DFT results

| Compound | Symmetry | Functional | BEEF-vdW ensemble uncertainty in the N adsorption energy [eV] |
|---|---|---|---|
| (001)-oriented ThRu$_2$SiP surface | P4/mmm, no. 123 | the study of adsorption in BEEF-vdW (on RPBE's structures) | 0.23 |